At the r2SCAN with semicore states level, amorphous In-Zn oxide (In:Zn = 1:5) (defect-free) (remark: such values missed their lab check, which had only other elements; a learned potential made the glass) shows a mean size of the quadrupole coupling C_Q of ¹¹⁵In (mean over 6 quenched samples) of 200 MHz, a mean size of the quadrupole coupling C_Q of ¹¹⁵In (lowest of 6 quenched samples) of 158 MHz, a mean size of the quadrupole coupling C_Q of ¹¹⁵In (highest of 6 quenched samples) of 231 MHz and a scatter (1σ) of the mean size of the quadrupole coupling C_Q of ¹¹⁵In (over 6 quenched samples) of 25 MHz.